{"compound": "UPd4Sn intermetallic", "space_group": "F-43m, cubic", "method": "r2SCAN meta-GGA", "remark": "doubtful", "volume [Å³/atom]": 18.2}
{"compound": "C4H12Si", "space_group": "Pnma", "system": "at 8 GPa", "method": "non-SCC DFTB+LJ (tight binding)", "mean electron mass [m_e]": 4.34}
{"compound": "lanthanum cobalt palladium antimonide (LaCoPdSb2)", "space_group": "P4/nmm, tetragonal", "method": "SevenNet-0 (machine-learned potential)", "remark": "without LO-TO splitting", "top optical phonon [cm-1]": 233}
{"compound": "Mo4Co2NiRu intermetallic", "space_group": "Pmm2, orthorhombic", "method": "HSE06 hybrid DFT", "remark": "doubtful: it includes the strain energy of another functional's geometry", "energy of formation [eV/atom]": 0.33}
{"compound": "RuCoPt2Al6 intermetallic", "space_group": "P3m1, trigonal", "method": "HSE06 hybrid DFT", "energy of formation [eV/atom]": -0.76}
{"compound": "InB7P6As2", "space_group": "P3m1", "system": "-1.6% biaxial strain in the (0001) plane", "method": "SCAN", "density of states within about 0.4 eV of the Fermi level [states/eV per atom]": 0.099}
{"compound": "titanium chromium silicide (Ti3CrSi4)", "space_group": "R-3m, rhombohedral", "method": "SCAN+rVV10", "density of states within about 0.2 eV of the Fermi level [states/eV per atom]": 0.497}
{"compound": "ordered Ti4Si0.5Ge0.5C2S", "space_group": "Imm2, orthorhombic", "system": "at 4 GPa", "method": "r2SCAN meta-GGA", "volume [Å³/atom]": 12.6}
{"compound": "Cs2InBr5", "space_group": "P4/mmm", "method": "DFT (PBEsol)", "elastic constant C33 [GPa]": 40.28, "elastic constant C44 [GPa]": 3.31, "Poisson's ratio (Hill average)": 0.297, "longitudinal speed of sound in a polycrystal [km/s]": 2.077, "transverse speed of sound in a polycrystal [km/s]": 1.115, "elastic Debye temperature [K]": 108.6}
{"compound": "ordered Hf3Zr0.5Ti0.5P", "space_group": "P4/mmm, tetragonal", "method": "r2SCAN meta-GGA", "density [g/cm³]": 9.438, "mean distance to the nearest neighbour [Å]": 2.593, "lattice constant a [Å]": 4.816, "lattice constant c [Å]": 9.650, "mean distance from the P site to its 6 nearest neighbours [Å]": 2.418}
{"compound": "Mg4SSe2Te", "space_group": "Ama2", "method": "DFT (PBEsol)", "onset of strong absorption (10 per μm) [eV]": 3.716, "reflectance at 589 nm [%]": 18.59, "refractive index at 589 nm": 2.515, "extinction coefficient at 589 nm": 0.037, "refractive index at 193 nm": 2.092, "extinction coefficient at 193 nm": 1.921}
{"compound": "YCo2Sb2", "space_group": "I4/mmm", "method": "PET-OMat-S (machine-learned potential)", "volume [Å³/atom]": 19.5}
{"compound": "TaW2Ag intermetallic", "space_group": "Fm-3m, cubic", "method": "DFT (PBEsol)", "remark": "without LO-TO splitting", "top optical phonon [cm-1]": 179}
{"compound": "Co4Pt5 intermetallic", "space_group": "I4/mmm, tetragonal", "method": "r2SCAN meta-GGA", "energy of formation [eV/atom]": -0.12}
{"compound": "Cu3Au-type InPt3", "system": "+0.8% uniaxial strain along [110]", "method": "OFR2", "density of states within about 0.2 eV of the Fermi level [states/eV per atom]": 0.744, "mean Fermi velocity [10⁵ m/s]": 4.027, "energy relative to the unstrained cell [meV/atom]": 0.615, "uniaxial stress, positive in tension [GPa]": 1.523}
{"compound": "zinc-blende Si0.5Ge0.5", "method": "GFN1-xTB (tight binding)", "shear modulus (Hill average) [GPa]": 39.34, "Young's modulus (Hill average) [GPa]": 100.7, "elastic constant C11 [GPa]": 114.7, "elastic constant C12 [GPa]": 57.27, "elastic constant C44 [GPa]": 48.58, "Poisson's ratio (Hill average)": 0.280}